First-principles data

TiCu3Si3 (Amm2) by r2SCAN → magnetization M 0.00 μB per atom